Simulation summary

amorphous indium gallium zinc oxide with an atomic ratio of In:Ga:Zn = 1:1:2, Ga atom (bonded to 4 O; 3.46 Å from the defect) at interstitial H (charge -1; as a hydroxyl; nearest metals In at 2.5 Å, In at 2.6 Å, Zn at 2.6 Å, Zn at 2.8 Å and In at 2.9 Å) by r²SCAN (remark: not checked against measurements; a learned potential made the glass; metals trap two of the electrons, and in HSE06 such forms are almost never as stable as charge +1; without the cell's charged background, about 0.2 eV higher per unit of positive charge; with the core hole its sign may differ) => initial-state contribution to the Ga 1s binding energy shift from the average over Ga atoms in the defect-free film -0.33 eV, initial-state Ga 1s core-level shift (CLS) from the same atom's binding energy in the pristine structure -0.13 eV
gaseous TeF, name: tellurium monofluoride by B2GP-PLYP-D3(BJ)//ωB97X-D3(BJ) (remark: not checked against measurements) => VIE 9.15 eV, adiabatic IE 9.11 eV, vertical electron affinity 1.95 eV, anion vertical detachment energy 2.12 eV
amorphous InGaZnO4, In atom (bonded to 5 O; 3.90 Å from the defect) at an O vacancy (charge +2; the missing O was bonded to 1 In, 1 Ga and 2 Zn; nearest metals Zn at 2.2 Å, Zn at 2.4 Å, In at 2.4 Å, Ga at 3.0 Å and In at 3.6 Å) by r²SCAN (remark: not checked against measurements; a learned potential made the glass; includes a lasting rearrangement of the glass; without the cell's charged background, about 0.2 eV higher per unit of positive charge; with the core hole its sign may differ) => initial-state contribution to the In 1s binding energy shift from the average over In atoms in the defect-free film 0.11 eV, initial-state In 1s core-level shift (CLS) from the same atom's binding energy in the pristine structure -0.05 eV
La₂O₃ (lanthana) in P-3m1, A-type structure, in tension along [0001], other stresses relaxed by r²SCAN => tensile modulus at low strain 91 GPa
HfZrO4 in Pc, F on O's site, polar orthorhombic phase, Hf and Zr in alternate (001) planes, charge 0, spin 1/2, on the O site with 1 Hf and 2 Zr at a mean 2.11 Å, about C1 symmetry, nucleus: Zr with 7 O at 2.07 to 2.22 Å, 3.33 Å from the atom with the most spin by PBEsol on HSE06 geometries => spin density integrated over the atom's Voronoi cell 0.123 electrons
beta-silicon nitride in P6₃/m, H–H defect pair (Hᵢ–Hᵢ), most favourable atomic arrangement for each defect charge by HSE (remark: the pair may not be bound; not checked against measurements) => (+2/0) charge transition level above the VBM at -1.5% hydrostatic volume change 1.343 eV, (+2/0) charge transition level above the VBM at +1.5% hydrostatic volume change 1.429 eV, ε(+2/0) − E_VBM at -2% biaxial (001) strain 1.297 eV, ε(+2/0) − E_VBM at +2% biaxial (001) strain 1.507 eV, ε(+2/0) − E_VBM for the lowest-energy orientation under [100] uniaxial stress at -1% strain 1.370 eV, ε(+2/0) − E_VBM for the lowest-energy orientation under [100] uniaxial stress at +1% strain 1.401 eV
clean Cu(100), ordered monolayer of the phosphonic acid C12H27O3P (R-PO(OH)2 → RPO3H* + ½ H2, R = dodecyl), grafting density 3.94 molecules/nm², 1 per simulation cell by optB88-vdW on rev-vdW-DF2 geometries (remark: not checked against measurements; noisy by about 0.05 eV) => Φ_bare 4.87 eV
Ca/Hf co-substituted wurtzite AlN with cation-site fractions of 8.33% Ca and 8.33% Hf, (0001) film, +2% biaxial strain, one Al₄₀Ca₄Hf₄N₄₈ SQS, single-domain by r2SCAN+rVV10 => e33 (clamped-ion) -0.35 C/m2, internal-strain term of e33 2.59 C/m2, clamped-ion elastic constant C33 391 GPa
the reaction CH3NCC(CH2)O* → CH3NC* + CH2CO* on Ni-terminated δ-Ni2Si(100) (axes b < a < c) by r2SCAN+rVV10//rev-vdW-DF2 (remark: the same calculation in rev-vdW-DF2 missed its lab check) => activation energy from the adsorbed reactant 1.15 eV
an O vacancy near the interface of amorphous SiO2 on amorphous InGaZnO4, 6.3 Å into the amorphous InGaZnO4 from interface 2, at a site bonded to 2 In + 2 Zn, Fermi level at the VBM of amorphous InGaZnO4, against O2 molecules by HISS (remark: one site in one model; not converged with the cell's size; not checked against measurements) => formation energy of the defect with charge q = 0 4.22 eV
the gas-phase dissociation InMePh → InMe + Ph by CCSD(T)//ωB97X-D3(BJ) (remark: not checked against measurements) => bond dissociation energy at 0 K 1.54 eV
a-SiO₂ (1.4 free OH nm⁻²), etch step (*O)3Si(OH) + HF(g) → (*O)3SiF + H2O(g) (HF replacing OH), at the Si atom initially coordinated to four O atoms at 1.62, 1.64, 1.64 and 1.66 Å, breaking the 1.62 Å bond, 1.45 nm² supercell by r2SCAN+rVV10 (remark: not checked against measurements; one patch of a glass that a learned potential made; one site of one small amorphous model; other bonds change too; the surface is metastable, as it has a lower form) => ΔE_rxn with reactants and products at infinite separation -0.42 eV, energy of the adsorbed products relative to the separated reactants -0.78 eV, desorption energy E_des of the volatile product 0.36 eV
glassy phosphosilicate network of composition Si₃₂P₄O₇₄ with 0.125 P atoms per Si, reaction P-O + NH3 → P-NH2 + H-O of one molecule with one P-O bond, at one 1.58 Å bond selected for low product energy, attacked P coordinated by 4 O, leaving O by 1 P and 1 Si, P–O–Si angle 147° by transition-state theory on r2SCAN+rVV10 (remark: not checked against measurements; the glass is a bond-switching model; other bonds change too; may be several orders of magnitude too high; the highest of 2 saddles; the H passes by way of another atom; includes the molecule's move from another atom, where it may react more easily; a higher saddle may lie on the way; no tunnelling or back reaction) => log10 rate coefficient (s⁻¹, molecule already at the bond, 25 °C) -11.5
gas-phase dissociative ionization e⁻ + GaMeI2 → GaI2⁺ + CH3 + 2 e⁻ by CCSD(T)//ωB97X-D3(BJ) (remark: not checked against measurements) => thermochemical threshold at 0 K 10.34 eV
[La(NO₃)(H₂O)₇]²⁺(aq), square antiprismatic, singlet, ligand bound by 1 O; ligand, in any protonation state: nitrate by ωB97M-V/SMD//B3LYP-D4 with 12 explicit outer waters => net IAO charge on the outer-sphere waters 0.62 e
gas-phase DI process e⁻ + RuI₂(CO)₄ → RuI₂(CO)₃⁺ + CO + 2e⁻ accompanied by isomerization of the fragment ion by r2SCAN-D4//ωB97X-D3(BJ) (remark: not checked against measurements) => thermochemical threshold at 0 K 9.56 eV